Calculated properties

With r2SCAN + spin-orbit coupling, we obtain for the Sc-Fe-Ga compound Sc6FeGa2 in P-62m a MAE per unit volume of -0.071 MJ/m³ and an E_MCA of -0.082 meV per magnetic atom.
Calculations on potassium silver manganese chloride (K3Ag2MnCl8) in P-3m1 with r2SCAN yield a Dsw of 147 meV Å² and an exchange stiffness constant Aex of 0.62 pJ/m.
Calculations on Ca6N3Se in P21/m with r2SCAN yield a magnetic moment of 0.0 μB per atom.
Calculations on the 193Ir Mössbauer spectrum of Sc3Ni2IrSn3 in P-62m with r2SCAN yield a quadrupole splitting ΔEQ of Ir of 4.00 mm/s, a principal component of the electric field gradient at the iridium site of 26.0 ×10²¹ V/m² and a η of the EFG at Ir of 0.00.
Calculations on AgCuCdSnSe4 in I-4 with HSE06 + spin-orbit coupling yield a ni at 300 K of 5.2e+13 cm⁻³ and a ni at 900 K of 6.5e+17 cm⁻³.
Calculations on the Ni-Rh-Pd compound NiRhPd2 in P4/mmm with r2SCAN + spin-orbit coupling yield an orbital moment per Rh atom (M ∥ c) of 0.095 μB, an orbital moment per Pd atom (M ∥ c) of 0.043 μB, an orbital moment per Rh atom (M ∥ a) of 0.100 μB and an orbital moment per Pd atom (M ∥ a) of 0.040 μB.
Calculations on LiH (lithium hydride) in Fm-3m with LAK yield a c33 of 77.0 GPa, a c44 of 52.8 GPa and a c66 of 52.8 GPa. Experimentally, LiH (Fm-3m) has a C44 of 46.37 GPa (B1, single crystal, 298 K).
With r2SCAN, we obtain for tantalum nickel sulfide (TaNi3S4) in P-43m a principal component of the electric field gradient at the nickel site of 3.02 ×10²¹ V/m², a Ni quadrupolar coupling magnitude of 11.8 MHz and a highest-frequency Ni NQR line of 5.91 MHz.
With r2SCAN + spin-orbit coupling, we obtain for the Mn-Pd-Au compound MnPd4Au3 in I4/mmm an orbital moment per Mn atom (M ∥ c) of 0.012 μB, an orbital moment per Mn atom (M ∥ a) of 0.016 μB and an orbital moment per Pd atom (M ∥ a) of 0.005 μB.
Calculations on Cu2HgGeTeSe3 in Cm with GW (G0W0@HSE06) yield a calculated bandgap of 0.6 eV.
Calculations on bilayer nickelate La326 with r2SCAN+U yield an average QTAIM charge of La of 2.10 e, an average QTAIM charge of Ni of 0.89 e and an average QTAIM charge of O of -1.34 e.
Calculations on strontium copper gold arsenide (Sr2Cu4AuAs3) in P-4m2 with r2SCAN yield a principal component of the electric field gradient at the gold site of 23.1 ×10²¹ V/m² and a η of the EFG at Au of 0.00.
Calculations on RbKHg2As2 in P-3m1 with r2SCAN+rVV10 yield a principal component of the electric field gradient at the mercury site of 49.2 ×10²¹ V/m², a η of the EFG at Hg of 0.00, a Hg quadrupolar coupling magnitude of 460 MHz and a highest-frequency Hg NQR line of 230 MHz.
With r2SCAN+rVV10, we obtain for Ag9O2F14 in P1 a magnetic moment of 0.0 μB per atom.
With r2SCAN, we obtain for chromium molybdenum fluoride (Cr2MoF8) in C2/m a Curie point of 158 K, a MFA critical temperature Tc of 284 K, a Curie–Weiss temperature of 85 K, a width of the magnon spectrum of 87 meV, a Dsw of 209 meV Å² and an exchange stiffness constant Aex of 2.4 pJ/m.
Calculations on the Mg-Ti-Co compound MgTi2Co2 in P4/mbm with r2SCAN (remark: The state that began with all its spins parallel has lost its moments, and lies 5.1 meV per spin above this order in r2SCAN, which is far less than parallel spins do in the model. So its spins don't follow the model, and none of these values can be relied on) yield a Curie–Weiss temperature of -65 K.
With r2SCAN + spin-orbit coupling, we obtain for magnesium cadmium sulfide (MgCd4S5) in R3m an undoped conductivity σ along lattice vector a divided by scattering time τ at 900 K of 7.9e-05 ×10¹⁸ per Ω m s and an intrinsic σ/τ along c at 900 K of 5.8e-05 ×10¹⁸ per Ω m s.
With r2SCAN, we obtain for Lu3Hf on amorphous SiO2 (remark: a learned potential made the glass; the effective work function missed its lab check) an unrelaxed work of adhesion of 2.924 J/m².
With DD-RSH-CAM, we obtain for S vacancy in Bi2Se2S in R3m (remark: further charges may be stable) an E(0/2+) - E_VBM of 0.98 eV and an E_CBM - E(0/2+) of 0.05 eV.
With r2SCAN+rVV10 with HSE06 band edges, we obtain for cubic LaPd3(100) on emplectite BiCuS2(001) (remark: this method failed a lab check: a barrier's change between two metals on one substrate) a ΦBn of -0.06 eV.
With r2SCAN+U, we obtain for KNiAl2(PO4)3·2H2O in C2/c (at 300 K) a κL along a in a single 100 nm grain of 1.7 W/(m K).
Calculations on Ruddlesden-Popper Zr3Ba4S10 in I4/mmm with r2SCAN+rVV10 and r2SCAN yield a h⁺ polaron eff. mass of 2.2 m_0.
Calculations on Pa2Br8Cl in C2/m with r2SCAN+rVV10 yield an abs(m_spin) on Pa (SOC) of 0.41 μB and a net spin moment μS from a spin-orbit calculation of 0.82 μB per formula unit.
With r2SCAN with HSE06 band edges, we obtain for Ga_i in chalcopyrite silver thiogallate in I-42d (remark: further charges may be stable) an E(+/3+) - E_VBM of 0.85 eV and an E_CBM - E(+/3+) of 1.40 eV.